DFT results

Compound  Space group  System  Functional  Calculated bandgap energy [eV]
W2IrRh3Al2  Fmm2  -  DFT-HSE06  0.0
C6H16B2Cl4N2  P-1, No. 2  -  PBE0  8.2
Ga5B3N7Sb  P3m1, No. 156  -  HISS  0.0
MgCuZn2Se4  I-42m, No. 121  +2% uniaxial strain along [100], other dimensions held  DFT-PBEsol  0.0
RbPuCO5  P6_3/mmc, No. 194  -  DFT-r2SCAN  2.0
Si8Ge3C3Sn2  Pm, No. 6  -  SCAN+rVV10  0.0
Mo2Al3  I4/mmm  +1.2% biaxial strain in the (001) plane  HISS  0.0
Zn3CuS4  P-43m, No. 215  -  PBEsol+DMFT  0.0
Hf2TaNiSi4  Pmm2  -  PBEsol+DMFT  0.0
TiWS2Se2  P-3m1, No. 164  +1% biaxial strain in the (0001) plane  HSE06+D3(BJ)  0.0
K3VTe4  I-43m, No. 217  -  HSE03  1.2
SrNi2GaAl  I-4m2  -  DFT-HSE06  0.0
Ta2Ni2Au  P4/mbm, No. 127  -  DFT-PBEsol  0.0
Ag2TeBr6  R-3, No. 148  R3 order with 33% unlike pairs  HSE06+D3(BJ)  0.0
AlGa3Sb2As2  R3m  -  DFT-HSE06  0.4
CoPdB2  P2_1/c, No. 14  -1% uniaxial strain along [010]  DFT-r2SCAN  0.0
Lu6Bi2O  Fm-3m, No. 225  -  DFT-r2SCAN  0.0
Mn4NiGa5  P4/mmm, No. 123  -  WC  0.0
Ga3Al2P4Sb  Imm2  +4.5% biaxial strain in the (001) plane  DFT-HSE06  1.3
Fe2CoPt3Ni2  R3m  -  DFT-r2SCAN  0.0
BaPbBr  R-3m, No. 166  on the lattice of BaPbI  r²SCAN+D3(BJ)  0.0
Cs6OSe2  P-3m1, No. 164  on the lattice of Rb6OSe2  DFT-PBEsol  2.3
LaScAl2O6  P-3m1, No. 164  +0.5% uniaxial strain along [11-20]  DFT-HSE06  5.0
YAl3B2N6  P3m1, No. 156  at 10 GPa  PBE0  3.4